- am-InGaZnO4 with a surface OH concentration of 6.9 per nm², surface O atom (bonded to H and In, and to Pt of the adsorbate; level with the adsorbate-free surface's top heavy atom) beside intact adsorbed Pt(MeCp)Me3, coverage 0.86 per nm²: HSE06 ΔSCF on r2SCAN+rVV10 geometries (remark: its lab check passed, but had no case like this; one small patch, and a learned potential made the glass; the surface is metastable, as it has a lower form; partly dissociated, with a bond stretched by over 18%; a bond of the surface opens) O 1s binding energy (referenced to the vacuum level of the adsorbate-free surface, calibrated to one measured line) 535.88 eV, EB(O 1s) − EB(substrate O 1s) 1.34 eV
- amorphous oxide with a metal composition of In:Ga:Zn = 3:2:1, O atom (bonded to 3 In at 2.08 to 2.15 Å), defect-free, quenched sample 6: HSE06 on r2SCAN geometries (remark: such values missed their lab check; a learned potential made the glass) ¹⁷O quadrupole coupling constant (C_Q) 5.33 MHz
- hexagonal Al3Ir (space group P63/mmc, No. 194), free-standing 0.85 nm thick (11-20) film, 4 atomic layers, 300 K, current along [1-100]: PBEsol + non-self-consistent spin-orbit coupling on rescaled r2SCAN geometries (remark: not checked against measurements) G_ball/W (ΔEF = -0.2 eV) 4.15 G₀/nm, G_ball/W (ΔEF = -0.1 eV) 5.06 G₀/nm, G_ball/W (ΔEF = +0.1 eV) 4.50 G₀/nm, G_ball/W (ΔEF = +0.2 eV) 4.70 G₀/nm
- amorphous In-Ga mixed oxide with a molar In-to-Ga ratio of 1:1, In atom (bonded to 6 O at 2.13 to 2.36 Å), defect-free, quenched sample 7: HSE06 on r2SCAN geometries (remark: such values missed their lab check, which had only other elements; a learned potential made the glass) ¹¹⁵In NQCC (C_Q) -200 MHz
- orthorhombic MoN (space group Pnma, No. 62), Zn-on-N substitution (Zn_N): PBEsol on r2SCAN geometries (remark: not checked against measurements; the perfect host can distort, which makes this less sure) dissolution energy of Zn with bulk Zn and N2 as reference states 5.22 eV
- fluorinated rutile GeO2(110) slab (initially 5.6 terminal F nm⁻² and 5.6 μ-F nm⁻²) with 1.9 O nm⁻² exchanged for 2 F each, 1.07 nm² cell: r2SCAN+rVV10 (remark: a rebuilt layer, which a real surface needn't reach; sensitive to the slab's thickness) change in the vacuum level from the unmodified surface, with potentials aligned deep in the slab 0.08 eV
- monoclinic ZrO2 (space group P21/c, No. 14), Ge-on-Zr substitution complexed with a Ga-on-Zr substitution (Ge_Zr–Ga_Zr), charge -3: r2SCAN Bader atomic charge at a single O site (distance to defect centre: 1.3 Å) -1.29 e, Bader atomic charge at a single O site (distance to defect centre: 2.0 Å) -1.31 e, Bader atomic charge at a single O site (distance to defect centre: 2.3 Å) -1.31 e, Bader atomic charge at a single O site (distance to defect centre: 2.4 Å) -1.31 e, Bader atomic charge at a single Zr site (distance to defect centre: 2.8 Å) 2.63 e, Bader atomic charge at a single O site (distance to defect centre: 2.9 Å) -1.33 e
- amorphous In-Ga mixed oxide with a molar In-to-Ga ratio of 1:5, O atom (bonded to 2 In and 1 Ga; 3.14 Å from the defect) at interstitial H (charge -1; as a hydroxyl; nearest metals Ga at 2.6 Å, Ga at 2.6 Å, Ga at 2.8 Å, Ga at 2.8 Å and In at 3.0 Å): HSE06 on r2SCAN geometries (remark: such values missed their lab check; a learned potential made the glass; the structure isn't a minimum in HSE06; metals trap two of the electrons, and in HSE06 such forms are almost never as stable as charge +1; includes a lasting rearrangement of the glass) ¹⁷O quadrupole coupling constant (C_Q) 5.96 MHz
- bixbyite In2O3 (space group Ia-3), La on In's site, C2-symmetric In site, charge +2, no free-carrier scattering, 1e20 defects/cm³: PBEsol (partly with r2SCAN force constants) + T-matrix and Boltzmann transport (remark: the same calculation in r2SCAN missed its lab check on dopants that give free carriers; rough, as an atom is too loosely held to be harmonic) average phonon-defect relaxation rate 1/τ at 0.5 THz, mass mismatch only 0.00076 ns⁻¹, average phonon-defect relaxation rate 1/τ at 1 THz, mass mismatch only 0.013 ns⁻¹, average phonon-defect relaxation rate 1/τ at 1.5 THz, mass mismatch only 0.074 ns⁻¹, average phonon-defect relaxation rate 1/τ at 2 THz, mass mismatch only 0.30 ns⁻¹, average phonon-defect relaxation rate 1/τ at 3 THz, mass mismatch only 2.6 ns⁻¹, average phonon-defect relaxation rate 1/τ at 4 THz, mass mismatch only 4.8 ns⁻¹
- bare Ir(111), ordered monolayer of the alcohol C4H10O (R-OH → RO* + ½ H2, R = butyl): BEEF-vdW on rev-vdW-DF2 geometries (remark: this kind of calculation missed its lab check) coverage Γ of lowest E per molecule (tested at 3.93, 4.49 and 5.24) 5.24 molecules/nm²
- encounter complex of InCl3 and GeH2 preceding the gas-phase insertion that yields In(GeH2Cl)Cl2, singlet: ωB97X-D3(BJ) entropy relative to the separated reactants at 298 K and 1 bar -141.9 J/(mol K), additional inter-reactant In–H bond distance 1.89 Å, order of the additional indium-hydrogen bond between the two reacting species from Mayer analysis 0.43, net charge of the first reactant fragment from Hirshfeld population analysis -0.07 e
- amorphous In-Zn mixed oxide with a molar In-to-Zn ratio of 5:1, In atom (bonded to 5 O at 2.08 to 2.19 Å), defect-free, quenched sample 5: HSE06 on r2SCAN geometries (remark: such values missed their lab check, which had only other elements; a learned potential made the glass) ¹¹⁵In NQCC (C_Q) 183 MHz
- Al (space group Fm-3m), Ti-F pair (Ti on Al's site and F off-centre on a vacant Al site), 108-site supercell, 4.34 Å apart, on lattice sites 4.88 Å apart, sharing 1 host neighbour, F beside 3 Al: RPBE on rescaled r2SCAN geometries (remark: the same calculation in r2SCAN missed its lab check on indium's pairs in Cu and Ag; may include binding to the vacancy beside F; the interaction reaches far, so further shells and periodic images may matter; may not be converged with the k-mesh) binding energy Eb (positive values indicate an attractive interaction) 0.036 eV
- single Ir impurity atom in H-free SiOC glass with 9% C, charge +1, Fermi level at mid-gap, mean over cells' lowest sites: PBEsol on r2SCAN geometries (remark: not checked against measurements; the glass is a bond-switching model) E_sol vs. bulk Ir 3.75 eV, formation energy with μ_Ir set to the energy of an isolated Ir atom -4.62 eV
- monoclinic HfO2, Ti-on-Hf substitution complexed with a N-on-O substitution (Ti_Hf–N_O), charge +2, spin 1/2, on the O site with 3 Hf at a mean 2.08 Å, about C1 symmetry, nucleus: Hf with 6 O at 2.04 to 2.23 Å and 1 N at 2.34 Å, 2.34 Å from the atom with the most spin: PBEsol on HSE06 geometries (remark: hardly checked against measurements for such a metal; the isotropic part lacks core polarization) ¹⁷⁷Hf isotropic hyperfine parameter a_iso -9.24 MHz, axial part (A∥ − A_iso)/2 of the ¹⁷⁷Hf hyperfine tensor -0.39 MHz
- Al2Sc (space group Fd-3m), free-standing 0.69 nm thick (100) film, 7 atomic layers, both faces Al-terminated, 300 K, current along the less conductive in-plane <110> axis: PBEsol on rescaled r2SCAN geometries (remark: not checked against measurements; the relaxation wasn't fully converged; functionals differ widely on its moments) ballistic-limit G/W 4.04 G₀/nm, area-normalized ballistic conductance 0.454 ×10¹⁵ S/m², ballistic conductance per unit area relative to bulk 0.833, conductivity normalised by its bulk value at the same constant τ 0.580
- sublimation 1/4 Zn4(C5H9O)4(Et)4(s) → ZnC7H14O(g) (C5H9O has SMILES [O-]CC1CCC1), molecular crystal, space group I41/a, 2 formula units per primitive cell: r2SCAN+rVV10//rev-vdW-DF2 (remark: the same calculation in rev-vdW-DF2 missed its lab check on differences between like compounds) static sublimation energy without vibrational contributions 180.7 kJ/mol, sublimation enthalpy ΔH_sub at 298 K 176.1 kJ/mol
- the first transition state in the aqueous cleavage of the Si-N bond of SiF3-N(SiH3)2 (a cluster model of silicon nitride) by HF2⁻, 4 further explicit waters, etchant at 1 mol/L, associative path; at this point: Si-F forms: B3LYP-D4/C-PCM r(Si–N_leaving) 1.685 Å, magnitude of the imaginary vibrational frequency 67 cm-1, forming Si–F bond distance 2.477 Å, angle between the forming bond and the leaving-group bond 81 deg
- product complex (PC) for the ligand exchange TaH2Cl3(g) + AlH3(g) → TaH3Cl2(g) + AlH2Cl(g), singlet: ωB97X-D3(BJ) entropy relative to the separated reactants at 298 K and 1 bar -145.3 J/(mol K), additional inter-reactant Ta–Al bond distance 2.77 Å, order of the additional tantalum-aluminum bond between the two reacting species from Mayer analysis 0.47, additional inter-reactant Ta–H bond distance 1.89 Å, order of the additional tantalum-hydrogen bond between the two reacting species from Mayer analysis 0.50, net charge of the first reactant fragment from Hirshfeld population analysis -0.07 e
- gaseous BH2(NHtBu), name: (tert-butylamino)borane: binary-encounter-Bethe (BEB) theory on G0W0 levels//ωB97X-D3(BJ) (remark: not checked against measurements) incident electron energy at maximum ionization cross section 74 eV
- C replacing Si near the SiO2/4H-SiC interfaces on both polar faces (model 3), 0.8 Å into the 4H-SiC from interface 1, the Si face, (0001), of 4H-SiC against SiO2, at a site bonded to 3 C + 1 O: HSE06 (remark: one site in one model) total spin magnetic moment (q = +1) 1 μB, nearest-neighbour distance of the C atom (C–O), q = +1 1.335 Å, atomic charge of C in the intrinsic atomic orbital basis, charge state +1 0.39 e, peak single-atom spin from Hirshfeld population analysis, on C, in the +1 charge state 0.57 μB
- hydroxylated α-Al2O3(0001), with 15.3 bridging OH per nm², band of the O-H stretch of hydrogen-bonded OH bonded to Hf (one mode per cell) at the reacting site after the step O-H* + O-Hf(OH)3* → (O)2Hf(OH)2* + H2O (earlier: HfCl4 binds at O-H and loses Cl as HCl, then H2O replaces the grafted group's Cl with OH, releasing HCl (three times)), 1.4 nm² cell: rev-vdW-DF2 (remark: such values missed their lab check in r2SCAN+rVV10; the product may have lower forms) harm. freq. 3597 cm-1
- cubic diamond (C), substitutional Sn complexed with substitutional N (Sn_C–N_C), charge 0, spin 1/2, about Cs symmetry, nucleus: C with 4 C at 1.54 to 1.55 Å, 2.52 Å from the atom with the most spin, mean of 2 alike: HSE06 ¹³C Fermi contact term a 12.5 MHz, anisotropic ¹³C HFC A_aniso (A∥ = A_iso + 2A_aniso) 1.24 MHz, spin density integrated over the atom's Voronoi cell 0.009 electrons, net s-electron spin within the atom's projector augmented-wave sphere 0.002 electrons, spin-up minus spin-down p occupation in the atom's PAW sphere 0.005 electrons
- amorphous oxide with a metal composition of In:Ga:Zn = 1:1:4, O atom (neighbours Ga at 1.90 Å (which has 4 O), Ga at 1.91 Å (4 O), Zn at 1.95 Å (4 O), Zn at 2.27 Å (4 O); 1.59 Å from the defect) at an O vacancy (charge +2; the missing O was bonded to 1 In, 1 Ga and 2 Zn; nearest metals Zn at 2.1 Å, Zn at 2.3 Å, Ga at 2.3 Å, In at 2.6 Å and Ga at 2.9 Å), 1 eV broadening, energy scale calibrated to ZnO's measured peak: LAK with a full core hole on r2SCAN geometries (remark: such values missed their lab check; a learned potential made the glass) oxygen K-edge XAS onset (0.25 Mb cross-section threshold) 532.86 eV, centroid energy of the O K-edge absorption spectrum between 528 and 548 eV 538.61 eV, O K-edge NEXAFS peak position (1st of 3) 536.0 eV, energy of the 2nd of 3 peaks in the O K-edge XANES 538.1 eV, energy of the 3rd of 3 absorption maxima at the oxygen K edge 545.0 eV
- otherwise H-terminated Si(110), band of the umbrella of SnH3 bonded to Si (one mode per cell) at the reacting site after the step SnH4(g) → SnH3* + H* (at two bonded surface atoms (bare Si and bare Si)), 1.3 nm² cell: r2SCAN+rVV10 (remark: not checked against measurements; the product may have lower forms) surface-normal component of the infrared intensity per cell 110 km/mol
- amorphous In-Zn mixed oxide with a molar In-to-Zn ratio of 2:1, In atom (bonded to 5 O; 3.33 Å from the defect) at an O vacancy (charge +2; the missing O was bonded to 3 In; nearest metals In at 2.0 Å, In at 2.3 Å, Zn at 3.3 Å, In at 3.3 Å and In at 3.6 Å): HSE06 on r2SCAN geometries (remark: such values missed their lab check, which had only other elements; a learned potential made the glass; the structure isn't a minimum in HSE06; includes a lasting rearrangement of the glass) ¹¹⁵In NQCC (C_Q) -216 MHz
- cubic ordered In0.25Al0.75P (space group P-43m, No. 215), Cr-on-Al substitution (Cr_Al), an ordered alloy: DD-RSH-CAM (remark: this method missed its lab check on levels) ZPL (e⁻ capture at q = 0) 1.50 eV, reorganisation energy λ for electron capture by a centre of charge 0 0.25 eV, average phonon energy ⟨ħω⟩ for electron trapping at a defect of charge 0 39 meV, Huang–Rhys factor S (lower bound, electron capture, q = 0) 6.5, classical electron capture barrier for charge state 0 1.55 eV, PL peak position for radiative electron capture by the 0 charge state 1.25 eV
- SiH2CH3 adsorbed on Si-terminated PtSi(011) (axes b < a < c) precovered with 17.7 Pt per nm², 1.58 nm² cell: optB88-vdW//rev-vdW-DF2 (remark: the same calculation in rev-vdW-DF2 missed its lab check on clean surfaces; an adsorbed state may be short-lived) formation energy taking CH4(g), SiH4(g) and H2(g) as reference states -0.81 eV, ΔE_ads relative to the clean surface (positive = weaker adsorption) -0.01 eV
- excess boron atom in a-Ti35Al15N50, in one cell, at the highest saddle of the easiest endless path, with nearby atoms N 1.37, Ti 2.00, Ti 2.06, Ti 2.18, Ti 2.40 Å away, without zero-point energy: r2SCAN (remark: not checked against measurements; for H in metallic glasses such barriers are mostly above the measured ones; a learned potential made the glass) effective permeation barrier per atom, relative to α-rhombohedral B 3.00 eV
- cubic OsAl (space group Pm-3m, No. 221), Ag-on-Al substitution (Ag_Al), rich limits set by the pure elements or spontaneous vacancies, ignoring other compounds: r2SCAN (remark: not checked against measurements) dissolution energy of Ag from bulk Ag (Os-rich) 2.85 eV, dissolution energy of Ag from bulk Ag (Al-rich) 3.74 eV
- clean Ag(111), ordered monolayer of the thiol C6HF5S (R-SH → RS* + ½ H2, R = pentafluorophenyl), 3.97 molecules per nm², 2 per cell: rev-vdW-DF2 (remark: this kind of calculation missed its lab check; without the metal adatoms that real thiolates bind; such tilts were far too large) avg. tail tilt vs. surface normal 23.5 deg
- am-SiO2 with a surface OH concentration of 4.1 per nm², O atom (in a molecule with no bond to the surface; bonded to C and Si; one of 2 alike) of intact adsorbed (3-aminopropyl)triethoxysilane, coverage 0.69 per nm²: HSE06 ΔSCF on r2SCAN+rVV10 geometries (remark: not checked against measurements; one small patch, and a learned potential made the glass; the surface is metastable, as it has a lower form) core-level O 1s binding-energy shift (relative to O bonded to C and Si in gaseous APTES) 0.42 eV